Formula, Symmetry, System, Functional, Atomic volume [Å³/atom]
In2Ru4WTa, R-3m, 2/2 SL, DFT (PBEsol), 15